{"formula": "indium selenide bromide", "sg": "#160", "xc": "r2SCAN+rVV10", "ΔE_f [eV/atom]": -0.83}
{"formula": "rutile tin dioxide", "xc": "an optimally tuned hybrid (PBE-based, with a spin-orbit correction)", "computed energy difference ΔE_g between the smallest direct and fundamental band gaps using the optimally tuned (OT) hybrid [eV]": 0.00}